α-Al2O3 (R-3c), F on O's site next to Hf on Al's site, charge -2, atom: Hf with 5 O at 2.08 to 2.46 Å, 1 F at 2.18 Å and 1 Al at 2.60 Å, part of the defect | r2SCAN | ground-state q_Bader(Hf) 1.21 e